crystal  space group  theory  result
monoclinic Tl3Pm2TmSe6  C2/m  r2SCAN+rVV10  electron m* at 3° relative to the a axis 0.52 m0; m_e* along b 0.69 m0; electron mass 3° off the ab-plane normal 4.0 m0
Rb3AmO4  P2/c  r²SCAN  effective mass of electrons at an angle of 3° to the crystallographic c axis 2.2 m0; electron eff. mass (3° off the (100) normal) 8.8 m0
rhombohedral Li3Sc3GeS8  R-3m  r²SCAN  electron effective mass in the ab plane 0.24 m0; c-axis electron effective mass 0.75 m0
Mg2HgCdS4  I-42m  r²SCAN  electron effective mass in the ab plane 0.22 m0; c-axis electron effective mass 0.25 m0
Ba2AgF6  Cmce  r²SCAN  c-axis electron effective mass 3.3 m0; m_e* along b 4.8 m0
orthorhombic perovskite ScVO3  -  r2SCAN+U  electron mass parallel to the a-axis 3.3 m0; c-axis electron effective mass 5.5 m0; m_e* along b 29 m0
triclinic MgCoFe2Ti3(PO4)6  P1  r2SCAN+U  electron effective mass m_e* at 13° to [111] 34 m0
monoclinic NaLiSnSe2  C2/m  r2SCAN+rVV10  m_e* along b 0.17 m0; effective mass of electrons at an angle of 18° to the crystallographic c axis 0.26 m0; electron eff. mass (18° off the (100) normal) 0.49 m0
CsMgScI6  P312  r2SCAN+rVV10  electron effective mass in the ab plane 6.0 m0; c-axis electron effective mass 28 m0
beta-mercury(II) chromate  -  r²SCAN  c-axis electron effective mass 0.86 m0; m_e* along b 1.7 m0; electron mass parallel to the a-axis 7.1 m0
monoclinic CaSnCl4  C2/m  r2SCAN+rVV10  m_e* along b 0.48 m0; effective mass of electrons at an angle of 14° to the crystallographic c axis 1.2 m0; electron eff. mass (14° off the (100) normal) 5.3 m0
monoclinic Ag3TaBr2Cl6  C2/m  r2SCAN+rVV10  m_e* along b 1.9 m0; electron mass 6° off the ab-plane normal 2.0 m0; electron m* at 6° relative to the a axis 4.7 m0
triclinic Ca(H2SO4)2(HSO4)2  P-1  r2SCAN+rVV10  effective electron mass at 17° to the b* axis 0.55 m0; effective mass of electrons in the plane perpendicular to that direction 0.58 m0
paramontroseite vanadium(IV) oxide  -  r2SCAN+U  m_e* along b 2.0 m0; electron mass parallel to the a-axis 2.3 m0; c-axis electron effective mass 19 m0
monoclinic RbLi2(OH)3  P21/m  r²SCAN  electron effective mass m_e* at 5° to [101] 0.50 m0; electron effective mass m_e* at 2° to [10−1] 0.53 m0; m_e* along b 0.55 m0
KLiZrCl6  P-31c  r2SCAN+rVV10  electron effective mass in the ab plane 28 m0; c-axis electron effective mass 14 m0
rhombohedral Ag2CoMnCl6  R3  r2SCAN+U  electron effective mass in the ab plane 14 m0
triclinic C28H34N8O4Se2  P-1  r2SCAN+rVV10  electron effective mass m_e* at 16° to [11−1] 7.0 m0; electron effective mass m_e* at 22° to [011] 11 m0; electron m* at 17° relative to the a axis 49 m0
monoclinic RbK2Tl3Br6  C2/m  r2SCAN+rVV10  electron effective mass m_e* at 21° to [101] 0.38 m0; m_e* along b 0.39 m0; electron effective mass m_e* at 20° to [10−1] 0.69 m0
orthorhombic Fr2CrS2  Ibam  r2SCAN+rVV10  c-axis electron effective mass 3.0 m0; electron mass parallel to the a-axis 10 m0; m_e* along b 28 m0
monoclinic Pb2CdPuO6  C2/m  r²SCAN  c-axis electron effective mass 5.7 m0; electron effective mass perpendicular to the bc plane 30 m0; m_e* along b 47 m0
C12H15FN2O4  C2  r2SCAN+rVV10  c-axis electron effective mass 4.4 m0; m_e* along b 43 m0
monoclinic SrSc2Se4  P2/m  r2SCAN+rVV10  m_e* along b 0.34 m0; electron effective mass along [101] 0.41 m0; electron effective mass m_e* at 5° to [10−1] 3.9 m0
calomel (dimercury dichloride)  -  r2SCAN+rVV10  electron effective mass in the ab plane 0.97 m0; c-axis electron effective mass 0.35 m0
monoclinic RbLiZrTe3  P21/m  r2SCAN+rVV10  m_e* along b 0.30 m0; electron mass parallel to the a-axis 2.2 m0
K5HF4  C2/m  r²SCAN  m_e* along b 0.68 m0; electron m* at 9° relative to the a axis 0.74 m0; electron mass 9° off the ab-plane normal 1.8 m0
triclinic C12H12CuN10O6  P-1  r2SCAN+rVV10  effective mass of electrons at an angle of 2° to the crystallographic c axis 24 m0
trigonal RbInSnCl6  P312  r2SCAN+rVV10  electron effective mass in the ab plane 1.2 m0; c-axis electron effective mass 0.96 m0
triclinic AuPaCl6  P-1  r2SCAN+rVV10  electron effective mass m_e* at 3° to [1−10] 38 m0
orthorhombic NaAgMoO4  Pnma  r²SCAN  m_e* along b 0.69 m0; electron mass parallel to the a-axis 0.84 m0; c-axis electron effective mass 1.3 m0
LiAgCuF6  C2/c  r²SCAN  electron effective mass m_e* at 21° to [101] 1.2 m0; electron effective mass m_e* at 14° to [10−1] 6.2 m0
triclinic (H3O)(HF)3F  P-1  r2SCAN+rVV10  electron effective mass m_e* at 4° to [10−1] 0.55 m0; electron effective mass m_e* at 12° to [111] 0.59 m0; electron effective mass m_e* at 6° to [1−11] 0.62 m0